Calculated properties

At the DFT-PBE level, MgHgPtGd [F-43m] (same cell size and shape as GdPtHgCd) shows a calculated bandgap energy of 0.00 eV.
At the DFT-PBEsol level, GaZr2 [I4/mcm] (remark: without LO-TO splitting) shows a highest phonon wavenumber at q = 0 (without LO–TO splitting) of 236 cm-1.